r²SCAN ΔSCF on r²SCAN+rVV10 geometries run on clean (110)-oriented InP surface, S atom (in SH; bonded to H, and to In of the surface) of the adsorbed product of the step H2S → SH* + H* (H2S dissociates at a bond to H), adsorbed at a surface density of 0.68 × 10¹⁴ per cm² (remark: not checked against measurements; the product may have lower forms) finished: core-level S 2p3/2 binding-energy shift (relative to S bonded to 2 H in gaseous H2S) = -4.11 eV, initial-state part of the S 2p3/2 shift (relative to S bonded to 2 H in gaseous H2S) = -0.99 eV, final-state (screening) part of the S 2p3/2 shift (relative to S bonded to 2 H in gaseous H2S) = -3.12 eV
RPBE ΔSCF on r²SCAN+rVV10 geometries run on clean, distorted cubic TaN(100) surface, S atom (bonded to H and C, and to Ta of the surface) of intact adsorbed MeSH, adsorbed at a surface density of 0.65 × 10¹⁴ per cm² (remark: not checked against measurements; the thin slab distorts; the surface is metastable, as it has a lower form; the slab is probably too thin, so it may be 0.4 eV off) finished: core-level S 2p3/2 binding-energy shift (relative to S bonded to H and C in gaseous MeSH, after adding the adsorbate-free surface's work function) = -1.95 eV
PBEsol ΔSCF on r²SCAN+rVV10 geometries run on clean α-Al2O3(1-102) slab, S atom (in SH; bonded to H, and to Al of the surface; accepting an H bond from O) of reacted H2S (split into SH (on Al) and H (on O)), adsorbed at a surface density of 0.82 × 10¹⁴ per cm² (remark: not checked against measurements; other products may be lower) finished: core-level S 2p3/2 binding-energy shift (relative to S bonded to 2 H in gaseous H2S) = -3.08 eV
RPBE ΔSCF on r²SCAN+rVV10 geometries run on Ir(111), with a quarter layer of O in fcc hollows (2×2), S atom (bonded to 4 F, and to Ir of the surface) of intact adsorbed SF4, coverage 0.98 per nm² (remark: not checked against measurements; at best metastable, as a reacted form is lower) finished: core-level S 2p3/2 binding-energy shift (relative to S bonded to 4 F in gaseous SF4, after adding the adsorbate-free surface's work function) = -3.39 eV
r²SCAN ΔSCF on r²SCAN+rVV10 geometries run on Si(111):H with a single H on every topmost Si atom, S atom (in ClOS; bonded to O and Cl) of reacted SOCl2 (split into ClOS (on Si) and Cl (on Si)), adsorbed at a surface density of 0.87 × 10¹⁴ per cm² (remark: not checked against measurements; other products may be lower; less sure, as electrons probably drifted into a level that the hole pulls down) finished: core-level S 2p3/2 binding-energy shift (relative to S bonded to O and 2 Cl in gaseous SOCl2) = -5.02 eV, final-state (screening) part of the S 2p3/2 shift (relative to S bonded to O and 2 Cl in gaseous SOCl2) = -2.06 eV
HSE06 ΔSCF on r²SCAN+rVV10 geometries run on bare Ge(100), with buckled dimers (p(2×2)), S atom (bonded to 2 C) of intact adsorbed thiophene, coverage 0.78 per nm² (remark: not checked against measurements; less sure, as electrons probably drifted into a level that the hole pulls down) finished: core-level S 2p3/2 binding-energy shift (relative to S bonded to 2 C in gaseous thiophene) = -2.41 eV